Q: What does r2SCAN meta-GGA give for diffusion of the interstitial O along the coincidence interface of Al3Sc(111) with Ta-terminated WC-type TaN(0001) (matched at 1:4 surface cells, rotated by 0°, TaN strained by -1.6% and -1.6%) (remark: this method missed its lab check; an idealized interface)?
A: The migration barrier along [10-1] is 0.62 eV, the migration barrier along [-12-1] is 0.62 eV, the excess migration barrier over bulk for the easiest direction is 0.03 eV and the migration barrier in the easiest direction minus the bulk's, plus the segregation energy is -0.19 eV.

Task: estimate the ωB97M-V//PBE0-D3(BJ) result for the gas-phase reaction Zr(NEtMe)4 + NH3 → Zr(NH2)(NEtMe)3 + HNEtMe (remark: not checked against measurements).
Answer: reaction enthalpy at 298 K 0.3 kJ/mol, Gibbs energy change on reaction at 298 K and 1 bar -11 kJ/mol, Gibbs energy change on reaction at 500 K and 1 bar -21 kJ/mol and Gibbs energy change on reaction at 700 K and 1 bar -32 kJ/mol

Task: estimate the CCSD(T)//ωB97X-D3(BJ) result for neutral loss of NH2 on electron ionization of gaseous CuCl(NH2) (products: CuCl⁺ + NH2 + 2 e⁻) (remark: not checked against measurements).
Answer: minimum energy thermochemically required for the reaction at 0 K 12.44 eV

Q: What does LC-ωPBE-D3(BJ)/SMD//B3LYP-D4 with no outer waters give for the aqueous conversion of [Ni(OH)3(H2O)3]⁻ (distorted octahedral, triplet) to [Ni(OH)3(H2O)]⁻ (tetrahedral, triplet) (balanced by liquid water) (remark: not checked against measurements)?
A: The ΔG⦵ at 25 °C is -22.5 kJ/mol.